Q: What does r²SCAN+rVV10 give for the band of the antisymmetric C-H stretch of CH3 bonded to N (the higher in wavenumber of 2 such; 5 modes per cell) at the reacting site after the step O-SiMe3* + Sn(NMe2)4 → O-Sn(NMe2)3* + SiMe3(NMe2) (earlier: SiMe3(NMe2) binds at O-H and loses NMe2 as HNMe2) on OH-terminated α-cristobalite SiO2(101) with 4.9 single Si-OH groups per nm² (1.6 nm² surface cell) (remark: such values missed their lab check in r2SCAN+rVV10; the product may have lower forms)?
A: The intensity-weighted mean harmonic frequency is 3105 1/cm, the anharmonic wavenumber ν̃_anh (Morse approximation) is 2973 1/cm and the harmonic frequency ω of the deuterated analog (D for H) is 2300 1/cm.